DFT results

Formula & Symmetry & Theory & Remark & E_f [eV per atom] & experiment \\
\hline
orthorhombic C2 Nb1 Ti1 & Pmmn, no. 59 & r²SCAN+SOC & - & -0.90 & - \\
tetragonal Ag1 Ge1 Ni2 & P4/mmm, no. 123 & MACE-MPA-0 (machine-learned potential) & - & 0.01 & - \\
tetragonal Rh1 Si1 Sr1 & P4/nmm, no. 129 & r2SCAN meta-GGA & - & -0.85 & - \\
tetragonal Cs2 F5 Ga1 & P4/mmm, no. 123 & r2SCAN meta-GGA & - & -3.06 & - \\
hexagonal Co2 In3 Ta3 & P-62m, no. 189 & HSE06 hybrid DFT & - & 0.00 & - \\
tetragonal Ir1 Rh3 & I4/mmm, no. 139 & r2SCAN meta-GGA & - & -0.02 & - \\
rhombohedral Al2 Ga3 In3 N8 & R3m, no. 160 & PET-OMAD-S (machine-learned potential) & - & -0.52 & - \\
orthorhombic O3 Si1 Zn1 & Ibam, no. 72 & r²SCAN-L & doubtful: it includes the strain energy of another functional's geometry & -2.32 & O3 Si1 Zn1 (phase not stated): formation enthalpy = -1260 kJ/mol (298 K) \\
RbLaTl2I6 & R3 & optB88-vdW & doubtful: it includes the strain energy of another functional's geometry & -1.48 & - \\
monoclinic As1 Cd3 Cl1 I2 & Pm, no. 6 & r2SCAN meta-GGA & - & -0.73 & - \\
orthorhombic Al1 Co1 Ni1 Ru1 & Pmmm, no. 47 & RPA@PBEsol & doubtful: it includes the strain energy of another functional's geometry & -0.21 & - \\
monoclinic Ca2 Mg4 S1 Te5 & C2/m, no. 12 & GAM & - & -0.63 & - \\
orthorhombic Au5 Mn1 & Cmmm, no. 65 & DFT-LDA & doubtful: it includes the strain energy of another functional's geometry & 0.09 & - \\
cubic C4 Nb3 Ti1 & Pm-3m, no. 221 & r2SCAN meta-GGA & - & -0.81 & - \\
trigonal Se3 Sn1 Te1 Zr1 & P3m1, no. 156 & rVV10 & - & -0.72 & - \\
AuAgTe4 & P2/c & HSE06 hybrid DFT & doubtful: it includes the strain energy of another functional's geometry & -0.10 & - \\
TiRh3 & P63/mmc & DFT (PBEsol) & - & -0.62 & - \\
Hf2ZrVN4 & P3m1 & MACE-MPA-0 (machine-learned potential) & - & -1.52 & - \\
tetragonal Ba1 N2 Ti1 & P4/nmm, no. 129 & MS1 & - & -1.36 & - \\
tetragonal Sc3 Sr1 Zn2 & P4/mmm, no. 123 & revTPSS & doubtful: it includes the strain energy of another functional's geometry & -0.09 & - \\
ScGaN2 & P4/nmm & PET-OMAD-S (machine-learned potential) & - & -1.12 & - \\
trigonal As6 Ga1 In5 & P31m, no. 157 & r2SCAN meta-GGA & - & -0.39 & - \\
In4BPSb4 & R3m & HSE06 hybrid DFT & - & 0.21 & - \\
trigonal Ga1 O3 Si1 & P-31m, no. 162 & rMS-RPBEl & - & -2.12 & - \\